HSE predicts that La on the Hf site next to F on the O site in o-hafnium(IV) oxide (No. 29) (charge -1, spin 1/2, on the O site with 3 Hf at a mean 2.10 Å, about C1 symmetry, nucleus: O with 3 Hf at 2.08 to 2.17 Å and 1 La at 2.77 Å, 2.17 Å from the atom with the most spin) (remark: this charge is never the stable one; the electron may be partly the host's own) has a ¹⁷O principal hyperfine coupling constant (smallest in magnitude) of -6.91 MHz, an oxygen-17 hyperfine interaction tensor eigenvalue with the middle absolute value of -7.20 MHz, a principal component of A(¹⁷O) with the largest absolute value of -23.9 MHz and a core-polarization contribution to the ¹⁷O isotropic hyperfine coupling constant of 3.96 MHz.
harmonic transition-state theory on optB88-vdW//rev-vdW-DF2 predicts that the reaction Hf(N(CH3)2)(NH2)(Cp)* → Hf(NH2)(Cp)* + N(CH3)2* on Hf/N-terminated HfN(100) (remark: the same calculation in rev-vdW-DF2 missed its lab check on barriers) has a decadic logarithm of the forward rate coefficient in s⁻¹ at 200 °C of 2.0, a decadic logarithm of the forward rate coefficient in s⁻¹ at 300 °C of 3.9, a decadic logarithm of the forward rate coefficient in s⁻¹ at 400 °C of 5.3 and a log10 of the backward rate constant in site⁻¹ s⁻¹ at 300 °C and unit coverages of 5.4.